DFT results

| Compound | Space group | System | Theory | La donor level below the conduction band minimum [eV] | Depth of the defect's deepest level from the nearer band edge [eV] |
|---|---|---|---|---|---|
| Ba3SiO | Pnma | La on Ba's site | r²SCAN+rVV10, against HSE06's band edges | 0.31 | 0.16 |